Crystal  Symmetry  Case  Functional  Remark  Result
reaction Al(N(CH3)2)3* + ZrCpCl3* → Al(N(CH3)2)3Cl* + ZrCpCl2* on Al-terminated D023-ZrAl3(110)  -  -  harmonic transition-state theory on r²SCAN+rVV10//rev-vdW-DF2  the same calculation in rev-vdW-DF2 missed its lab check on barriers  log10 of the forward rate constant in s⁻¹ (200 °C, per site at unit coverages) -0.6; log10 of the forward rate constant in s⁻¹ (300 °C, per site at unit coverages) 1.6; log10 of the forward rate constant in s⁻¹ (400 °C, per site at unit coverages) 3.2; log10 of the backward rate constant in s⁻¹ (300 °C, per site at unit coverages) 1.9
zinc-blende ZnSe  F-43m  Li on Zn's site next to Li on Zn's site, charge 0, Cs symmetry, local vibrational mode: the highest of 4  r2SCAN  -  share of the mode's kinetic energy (on the defect's Li with the shorter distance to its nearest Se) 0.95; share of the mode's kinetic energy (on a Se 2.37 Å from the defect's Li, the higher in share of 2 such) 0.03; share of the mode's kinetic energy (on a Se 2.37 Å from the defect's Li, the lower in share of 2 such) 0.03; angle of the motion from a ⟨110⟩ direction (for the defect's Li with the shorter distance to its nearest Se) 0 degrees
single indium adatom at an A-type step, with its square microfacet, on Ru(0001)  -  -  PBEsol  -  distance to the nearest Ru atom (at the step's foot) 2.77 Å; Bader charge (at the step's foot) 0.34 e; magnitude of its Hirshfeld spin moment (at the step's foot) 0.00 μB
wurtzite AlN  -  Ag at the Al position (Ag(Al)), charge 0, spin 1, about C1 symmetry, nucleus: Al with 4 N at 1.87 to 1.89 Å, 1.87 Å from the atom with the most spin, the higher in axial coupling's size of 2 such  HSE06  the isotropic part lacks core polarization  principal ²⁷Al hyperfine value (smallest in size) -9.39 MHz; principal ²⁷Al hyperfine value (middle in size) -10.8 MHz; principal ²⁷Al hyperfine value (largest in size) -11.0 MHz
3C-SiC  F-43m, No. 216  interstitial Cr (Cr(i)), charge +1, 5 unpaired electrons, no free-carrier scattering, 1e20 defects/cm³  r²SCAN + T-matrix and Boltzmann transport  this method missed its lab check on dopants that give free carriers; the defect's scattering is probably a little low; leaves out scattering by the defect's spin or reorientation; may not be converged in the phonon mesh  reduction of the lattice thermal conductivity at 300 K 56 %; added thermal resistivity at 300 K 2.5 m K/kW
TiSi2(001) (Strukturbericht C54, clean surface)  -  Si atom (bonded to 2 Si and 2 Ti of the surface) of reacted SiI4 (split into Si (on Si and Ti) and 4 × I (on Ti)), coverage 0.64 per nm²  PBEsol ΔSCF on r²SCAN+rVV10 geometries  not checked against measurements; the thin slab distorts; the surface is metastable, as it has a lower form; other products may be lower  core-level Si 2p3/2 binding-energy shift (relative to Si bonded to 4 I in gaseous SiI4, after adding the adsorbate-free surface's work function) -6.34 eV
α-cristobalite SiO2(101) with 4.9 single silanols per nm², after adding 2.5 HF per nm²  -  one impact of a neutral 50 eV Ar atom, incident along the normal, on a line that passes 1.30 Å from O 1.1 Å below the top and 0.26 Å from Si 2.1 Å below the top, slab at 0 K, at the moment of the greatest force on the projectile  PBEsol on r²SCAN geometries  not checked against measurements; one trajectory, not a mean  potential energy (relative to the slab at rest and the projectile far away) 25.10 eV
wurtzite GaN  -  Mg–vacancy defect pair (Mg(Ga)–Vac(Ga)), net spin 1 μB at charge +1 and 0 μB at charge 0  r2SCAN  the spin is unsure; such energies were too low in their lab check  vertical emission energy if radiative (electron capture at charge +1) 1.26 eV; vertical photoionization energy (electron release from charge 0) 2.14 eV; vertical emission energy if radiative (hole capture at charge 0) 0.22 eV; vertical photoionization energy (hole release from charge +1) 1.11 eV